First-principles data

We ran HSE06 on the In2TiF6 (010) surface (space group C2/m) (film 7.5 angstroms in thickness) and found that its calculated smallest direct gap is 2.834 eV.
We ran HSE06 on the Pb3SnS4 (010) surface (space group P21/m) (film 6.2 angstroms in thickness) and found that its calculated smallest direct gap is 1.328 eV.
When Pb2CdSe2Te (space group P-3m1) is calculated with LAK, the calculated smallest direct gap is 1.422 eV.
We ran HSEsol on the (001) surface of Pb2CdS3 (space group Immm) (6.1 Å film) and found that its calculated smallest direct gap is 0.481 eV.
When RbLi2F3 (space group I4/mmm) is calculated with HSE06, the calculated smallest direct gap is 9.503 eV.
We ran r2SCAN+SOC on MgNb2S4 (space group Pnnm) and found that its calculated smallest direct gap is 1.076 eV.
When a sheet of SnFBr (space group P21/m) (2 layers) is calculated with HSE06, the calculated smallest direct gap is 4.384 eV.
When LiBa2AlS4 (space group P21/m) is calculated with optB88-vdW, the calculated smallest direct gap is 2.466 eV.
When the Cd2ZnSSe2 (11-20) surface (space group P3m1) (film 10.3 angstroms in thickness) is calculated with r2SCAN+D4, the calculated smallest direct gap is 1.958 eV.
We ran HSE12 on a thin film exposing the (10-11) face of strontium monoxide (~15 Å thick, outermost O replaced by Se) and found that its calculated smallest direct gap is 2.005 eV.
When the BaLaNO (11-20) surface (space group R3m) (film 5.7 angstroms in thickness) is calculated with HSE06, the calculated smallest direct gap is 1.469 eV.
We ran HSE06 on the KBiTe2 (11-20) surface (space group R-3m) (film 6.8 angstroms in thickness) and found that its calculated smallest direct gap is 1.177 eV.
When WMo2Se3Te3 (space group Cm) is calculated with rev-vdW-DF2, the calculated smallest direct gap is 1.195 eV.
When the copper germanium selenide (100) surface (space group Cmc21) (film 5.8 angstroms in thickness) is calculated with HSE06, the calculated smallest direct gap is 2.010 eV. Measurements on bulk Cu2GeSe3 (Imm2) find a band gap of 0.8 eV.
We ran HSE06 on the MgCdTe2 (010) surface (space group Cm) (film 9.2 angstroms in thickness) and found that its calculated smallest direct gap is 2.768 eV.
When the Ca2CdSbBi (100) surface (space group Cmc21) (film 9.3 angstroms in thickness) is calculated with HSE06, the calculated smallest direct gap is 0.707 eV.
When Zn3Se2Te (space group P63mc) is calculated with HSE06, the calculated smallest direct gap is 1.560 eV.
We ran MS2 on Ga2AlPAs2 (space group Imm2) and found that its calculated smallest direct gap is 1.819 eV.
We ran HSE06 on the AlBiS2 (11-20) surface (space group R-3m) (film 7.0 angstroms in thickness) and found that its calculated smallest direct gap is 0.728 eV.
When the Na2TlAs (010) surface (space group P21/m) (film 9.1 angstroms in thickness) is calculated with HISS+SOC, the calculated smallest direct gap is 0.888 eV.
When calcium wolframate (space group I41/amd) is calculated with LDA, the calculated smallest direct gap is 4.436 eV.
When Na5HCl4 (space group R-3m) is calculated with HSE06, the calculated smallest direct gap is 5.405 eV.
We ran HSEsol on the Ga2S2Te (010) surface (space group Cc) (film 10.4 angstroms in thickness) and found that its calculated smallest direct gap is 1.708 eV.
We ran HSE12s on KScSe2 (space group R3m) and found that its calculated smallest direct gap is 3.214 eV.